compound & space group & theory & remark & energy relative to the composition-weighted average of YScTe and InScTe in their P4/nmm forms [meV/atom] \\
\hline
In$_{3}$Sc$_{4}$Te$_{4}$Y & I4mm & TM & doubtful: the cell and its end members may not have kept one structure & 55.70 \\